DFT results

Dicarbonyl(cyclopentadienyl)(ethyl)ruthenium adsorbed on a full inhibitor layer of bis(dimethylamino)dimethylsilane (bound by SiMe2(NMe2)2 → SiC4H12N* + C2H6N*; 1.1 per nm²), less one molecule per cell, on bare (100) face of TiN (1.78 nm² of surface per supercell) was studied in optB88-vdW//r2SCAN+rVV10 (remark: not checked against measurements), where its molecular adsorption energy (negative if bound) equals -1.08 eV.
Tetrakis(dimethylamido)hafnium adsorbed on a full inhibitor layer of FC6H4NH2 (bound by FC6H4NH2 + OH* → C6H5NF* + H2O; 3.3 per nm²) on amorphous HfO$_2$ surface with an OH density of 6.7 nm⁻² (1.19 nm² of surface per supercell) was studied in ωB97M-V//r2SCAN+rVV10 (remark: not checked against measurements; one patch of a glass that a learned potential made), where its molecular adsorption energy (negative if bound) equals -0.94 eV.
Within optB88-vdW//r2SCAN+rVV10, MoOCl4 adsorbed on H-covered Ru(0001) (1 ML, fcc sites) (1.01 nm² of surface per supercell) (remark: not checked against measurements; crowded by its periodic images; the adsorbed molecule is an ion) is found to have a molecular adsorption energy (negative if bound) of -0.98 eV.
Within HSE06-D3(BJ)//r2SCAN+rVV10, bis(hexafluoroacetylacetonato)copper adsorbed on methylated amorphous SiO2 (a model of SiOCH), with 2.8 Si-CH3 and 1.4 OH per nm² (2.90 nm² cell) (remark: not checked against measurements; one patch of a glass that a learned potential made; the slab may have a lower form) is found to have a molecular adsorption energy (negative if bound) of -1.15 eV.
(cyclopentadienyl)tris(dimethylamido)hafnium adsorbed on a full inhibitor layer of butyltrihydroxysilane (bound by Si(nBu)(OH)3 → SiC4H11O3* + ½ H2; 5.4 per nm²) on clean (111) surface of copper (1.48 nm² of surface per supercell) was studied in r2SCAN+rVV10 (remark: not checked against measurements; the reference layer relaxed to a lower form), where its molecular adsorption energy (negative if bound) equals -0.58 eV.
Within optB88-vdW//r2SCAN+rVV10, HfCl4 adsorbed on a full inhibitor layer of aniline (bound by aniline → C6H6N* + H*; 2.7 per nm²), less one molecule per cell, on bare amorphous Al2O3 (1.11 nm² cell) (remark: not checked against measurements; one patch of a glass that a learned potential made) is found to have a molecular adsorption energy (negative if bound) of -1.86 eV.
Within r2SCAN+rVV10, MoCl5 adsorbed on a full inhibitor layer of octylphosphonic acid (bound by OctPO3H2 → PC8H18O3* + ½ H2; 5.4 per nm²), less one molecule per cell, on bare W(110) (1.48 nm² cell) (remark: not checked against measurements; includes a rearrangement of the surface; the adsorbed precursor is ionized, so this holds only at about one per cell; the reference layer relaxed to a lower form) is found to have a molecular adsorption energy (negative if bound) of -1.61 eV.
Bis(ethylcyclopentadienyl)ruthenium adsorbed on a full inhibitor layer of pinacolborane (bound by HBpin + H* → BC6H12O2* + H2; 1.7 per nm²) on amorphous Si$_3$N$_4$ with 4.3×10¹⁴ cm⁻² NH$_2$ and 4.3×10¹⁴ cm⁻² NH (1.16 nm² of surface per supercell) was studied in HSE06-D3(BJ)//r2SCAN+rVV10 (remark: not checked against measurements; one patch of a glass that a learned potential made; the slab has a lower form), where its molecular adsorption energy (negative if bound) equals -0.78 eV.